First-principles data

Ba2Zn4Sn3Bi in P-4m2 by r²SCAN → average imaginary part of the interband relative permittivity (800–2500 nm) 18
K3Nd3PaS8 in R-3m by r2SCAN+rVV10 → formation energy -2.1 eV atom⁻¹
Sr8PdAu2 in C2/m by r²SCAN → free-carrier plasma frequency 2.07 eV, root-mean-square Fermi velocity 3.28 ×10⁵ m/s, ρ_0λ product 40.5 ×10⁻¹⁶ Ω m², min. plasma freq. 1.74 eV, highest plasma frequency ω_p in any direction 2.39 eV, ρ × λ (best axis) 31.7 ×10⁻¹⁶ Ω m²
Ca2GaN in Cmcm by r²SCAN → wavelength of the dip in R(λ) 520 nm, R at the reflectance dip 31 %
HgFePuO6 in P-31c by r2SCAN+U → m_e* (∥ ab) 1.8 m0, effective electron mass in the c direction 2.6 m0
BaSn2F11 in Cmmm by r²SCAN → per-atom electron population of the occupied Ba(5p) states 5.9, occupied Ba 5p band centre relative to the VBM -8.00 eV, per-atom electron population of the occupied Sn(5s) states 0.5, occupied Sn 5s band centre relative to the VBM -5.45 eV, per-atom electron population of the occupied Sn(5p) states 0.6, occupied Sn 5p band centre relative to the VBM -2.97 eV
Pb2US4Br in C2/m by r2SCAN+rVV10 shifted to the HSE06 gap → computed offset of the absorption onset above the band gap 0.51 eV, direct absorption onset at α = 10 μm⁻¹ 2.79 eV, direct absorption coefficient at 589 nm 0.40 per μm, ideal solar cell efficiency for a 0.5 μm thick absorber with direct absorption only 15.4 %
MoTe2 in Pmn21 by r2SCAN+rVV10 → mean Bader atomic volume of molybdenum 15.4 Å³, mean Bader atomic volume of tellurium 31.3 Å³
Ce2O(AsO4)2 in Cmce by r²SCAN → conduction-band effective mass 40.00 m0
CuNiS2 in I-42d by r²SCAN → average Bader charge of Cu 0.63 e, average Bader charge of Ni 0.72 e, average Bader charge of S -0.67 e
Sr2Ag in Pnma by r²SCAN → per-atom electron population of the occupied Ag(4d) states 9.9, silver 4d band centre (filled states only, Fermi level at zero) -4.95 eV
NpIr2Si2 in P4/nmm by r²SCAN → average Bader charge of Np 1.63 e, average Bader charge of Ir -1.83 e, average Bader charge of Si 1.02 e